Computed values

Calculations on monoclinic Na<sub>2</sub>BiSbSe<sub>4</sub> (P2/m) with evGW0@PBEsol yield a theoretical band gap of 1.4 eV.
Calculations on orthorhombic Cu<sub>6</sub>SnWSe<sub>4</sub>S<sub>4</sub> (Imm2) (+0.8% biaxial strain in the (010) plane) with TM yield a theoretical band gap of 0.5 eV.
Calculations on AuHg2BSe2S2 (Pmn21) with r2SCANh yield a theoretical band gap of 1.3 eV.
Calculations on monoclinic SrCuInSe<sub>3</sub> (P2<sub>1</sub>/m) with revPBE0 yield a theoretical band gap of 1.8 eV.